MgPdAuZn (F4̄3m), (110) facet, 6.6 Å film; rMS-RPBEl; average DOS within approximately ±0.2 eV of the Fermi level: 0.389 states/eV per atom
MnBiS2Cl (Pnma), neutral S-on-Bi antisite, 40-atom cell, from the pure elements; PBEsol (remark: not the ground state); defect formation energy: 1.7 eV
HfZr₂Ru₃ (P4/mmm), niobium dopant on a hafnium site, 1 in 4; PET-OMat-S (machine-learned potential); substitutional energy: 1.3 eV
TaTi3C4 (Cmmm), neutral C vacancy (next to 2 Ta and 4 Ti), 32-atom cell, from the pure elements; r2SCAN; defect formation energy: 1.1 eV
GaNbO4 (P2/c), (010) surface, 5.6 Å film; r2SCAN (remark: doubtful: the cells may differ in a second way, such as a distortion that only some of them made, so their differences needn't come from the stated change); surface energy γ: 0.7 J m⁻²
YbAgIn₂ (Cmcm); HSE06; computed energy band gap: 0.0 eV
AgCo₂GaF₈ (Cmmm), neutral antisite gallium on the cobalt sublattice, 24-atom cell, from the pure elements; HSE06 (remark: not the ground state; doubtful: it includes the strain energy of another functional's geometry); defect formation energy: 1.9 eV
LiH₂N (C2/c), isolated sheet, 2 layers; r²SCAN+D3(BJ); cleaving energy: 0.3 J m⁻²
InAlNSb (P3m1), (112̄0) facet, 3.9 Å film; r2SCAN; average distance from each atom to its closest neighbor: 2.063 angstrom; extent of the slab's atomic coordinates along the surface normal: 3.283 angstrom; separation of the closest pair of atoms: 1.776 angstrom
RbSnCl₃ (R3̄); HSE06; computed maximum gap around the Fermi energy: 4.682 eV; computed ε(lowest unoccupied) − ε(highest occupied): 4.682 eV
Ge₉Si₅ (Cm), aluminum dopant on a germanium site (site 2 of 9), 1 in 27; r2SCAN; substitutional energy: 0.3 eV
La₂FeIn₈ (P4/mmm), potassium dopant on a lanthanum site, 1 in 8; HISS (remark: not the ground state); average DOS within approximately ±0.4 eV of the Fermi level: 0.363 states/eV per atom; spin polarisation in the vicinity of the Fermi level: -1.08 %; largest on-site spin moment: 3.177 μ_B
Cu₂ZnGaTe₄ (I4̄2m), manganese dopant on a copper site, 1 in 8; r2SCAN; average DOS within approximately ±0.4 eV of the Fermi level: 0.375 states/eV per atom; spin polarisation in the vicinity of the Fermi level: 7.91 %; total magnetic moment per cell: 4.682 μ_B; largest on-site spin moment: 4.403 μ_B
Y₃Au₃Ag₃In₂Ga (Imm2); r2SCAN; atomic volume: 20 Å³ per atom
Fe₂Ir₅Ni₂, (001)-cut slab, about 11 Å thick (on the ordered crystal's own axes); rev-vdW-DF2 (remark: not the ground state); average DOS within approximately ±0.2 eV of the Fermi level: 1.256 states/eV per atom; spin polarisation in the vicinity of the Fermi level: -0.25 %; largest on-site spin moment: 2.770 μ_B
CaMg₃Cu₃ (P6₃/m), (0001) facet, 6.3 Å film; r²SCAN+D3(BJ)-ATM; work function φ: 3.6 eV